Simulation summary

[DFT (LDA)] (001) Ir2Ni surface in Pnma, #62, slab thickness = 11.8 Å (remark: doubtful: it includes the strain energy of another functional's geometry): surface energy per unit area = 3.31 J/m²
[hybrid DFT (HSE06)] Mg4AgGa5 in P4/mmm, (110) surface, 8.4 Å film (remark: doubtful: it includes the strain energy of another functional's geometry): surface energy per unit area = 0.71 J/m²
[DFT (PBEsol)] (100) Ni4Cu3Zn surface in I4/mmm, #139, slab thickness = 4.0 Å: surface energy per unit area = 1.98 J/m²
[AM05] (11-20) CaAuP surface in P6_3/mmc, #194, slab thickness = 8.5 Å (remark: doubtful: it includes the strain energy of another functional's geometry): surface energy per unit area = 1.01 J/m²
[SCAN+rVV10] (110) Hf2TaIr surface in P4/mmm, #123, slab thickness = 4.6 Å (remark: doubtful: it includes the strain energy of another functional's geometry): surface energy per unit area = 2.05 J/m²
[DFT (PBEsol)] (110) YWC2 surface in Pnma, #62, slab thickness = 4.3 Å: surface energy per unit area = 2.37 J/m²
[DFT (r2SCAN)] (110) ordered NbW0.5Mo0.5 surface in Fm-3m, #225, slab thickness = 6.8 Å: surface energy per unit area = 2.90 J/m²
[r2SCAN+SOC] (010) ZrMo3C2N2 surface in C2/m, #12, slab thickness = 5.9 Å (remark: doubtful: it includes the strain energy of another functional's geometry): surface energy per unit area = 2.44 J/m²
[DFT (PBEsol)] (11-20) Hf2ZnN surface in R-3m, #166, slab thickness = 9.6 Å: surface energy per unit area = 2.18 J/m²
[r2SCAN+D3(BJ)-ATM] (010) In3Ga2P2As3 surface in Cm, #8, slab thickness = 4.1 Å: surface energy per unit area = 0.62 J/m²
[DFT (r2SCAN)] (101) TaW4Mo5 surface in P4/mmm, #123, slab thickness = 9.3 Å: surface energy per unit area = 3.77 J/m²
[DFT (PBEsol)] (010) Mg3WO6 surface in P2_1/c, #14, slab thickness = 10.6 Å: surface energy per unit area = 1.23 J/m²
[HISS] CuClI in P-1, (100) surface, 8.1 Å film (remark: doubtful: it includes the strain energy of another functional's geometry): surface energy per unit area = 0.28 J/m²
[r2SCAN+rVV10] (001) MgV2O6 surface in C2/c, #15, slab thickness = 5.4 Å: surface energy per unit area = 0.90 J/m²
[BEEF-vdW] (100) Pd2Te2SeS surface in P2_1, #4, slab thickness = 6.1 Å (remark: doubtful: it includes the strain energy of another functional's geometry): surface energy per unit area = 0.22 J/m²
[r2SCAN+rVV10] NbPdSi in Pnma, (110) surface, 4.9 Å film (remark: doubtful: it includes the strain energy of another functional's geometry): surface energy per unit area = 2.51 J/m²